DFT results

- Al(CH3)3 adsorbed on Al/Ni-terminated NiAl(110) precovered with 1.2 dmap per nm², 1.64 nm² cell, dmap: 1-dimethylamino-2-propoxide: rev-vdW-DF2 (remark: the layer rearranges into a lower form than its reference; the search may have missed a lower arrangement of the layer) smallest bond length between Al of the adsorbate and Ni of the surface 2.77 Å, minimum Al-Al bond length between adsorbate and surface 3.03 Å, r_max(Al–C), adsorbate-internal bonds 2.03 Å